Simulation summary

compound  symmetry  case  method  remark  result
gaseous MoCp2F  -  name: bis(cyclopentadienyl)fluoromolybdenum  ωB97M-V without VV10//ωB97X-D3(BJ)  -  dipole moment 3.09 D
Pt2Si  I4/mmm  -  rev-vdW-DF2  -  highest phonon frequency, without LO-TO splitting 396 cm-1; zero-point energy 0.034 eV/atom; vibrational entropy at 298 K per mole of formula units 101.9 J/(mol K)
ilmenite-type SmScO3  -  stress-free  DFT-LDA  not checked against measurements; the ilmenite-type cell's phonons weren't tested  energy relative to the perovskite phase 528.6 meV per formula unit
titanium disilicide  Cmcm, no. 63  silicon self-interstitial (Si_{i})  LAK + defect scattering theory  not checked against measurements; may not be converged with the cell's size; another form has nearly the same energy  residual resistivity in the dilute limit (averaged over directions) 34.4 μΩ cm per at.%
[Ni(C3H2O4)(OH)(H2O)3]− in water  -  octahedral, triplet, ligand bound by 2 carboxyl O; ligand, in any protonation state: malonate  ωB97M-V/SMD//B3LYP-D4 with 12 explicit outer waters  -  total intrinsic atomic orbital charge on the outer waters -0.30 e
near-interface N-Ga3 dangling bond for Al2O3 on GaN(0001)  -  1.3 Å into the GaN from interface 2, the N face, (000-1), of GaN against Al2O3, Fermi level at the VBM of GaN, against H2 molecules  HSE  one site in one model; not checked against measurements  formation energy from the H-passivated site (charge 0) 2.55 eV; formation energy from the H-passivated site (charge -1) 3.90 eV
ferroelectric Pca2_1 Hf0.5Zr0.5O2(001) film sandwiched between W(111) electrodes under short-circuit conditions  -  8 cation planes thick, ordered alloy, bcc W strained to fit the film, abrupt single-domain model, polarization counted from cubic fluorite  PBEsol on r2SCAN+rVV10 geometries  the same calculation in r2SCAN+rVV10 missed its lab check; the electrode is strained by up to 6.7%; includes any change in the interface's bonding  change in the electron barrier on polarization switching (pointing away from the electrode minus toward it) -0.58 eV
clean Si(001)-2×1, with one C atom just under the site  -  reaction AsH3(g) → AsH2* + H* (dissociative adsorption) at the two atoms of one dimer (bare Si and bare Si), 2.36 nm² cell  RPBE//r2SCAN+rVV10  r2SCAN+rVV10 missed its lab check on barriers  activation barrier (from the adsorbed state) 0.44 eV; transition-state energy (relative to the separated reactants) 0.19 eV; reverse barrier 2.19 eV